tetragonal CsPb2Br5 (I4/mcm) / r2SCAN+D4 / elastic constant C33 17.4 GPa / elastic constant C44 10.0 GPa / elastic constant C66 16.8 GPa
Cs2W3O9(TeO3) (P63, hexagonal) / vdW-DF2 / elastic constant C33 48.9 GPa / elastic constant C44 18.7 GPa / elastic constant C66 38.1 GPa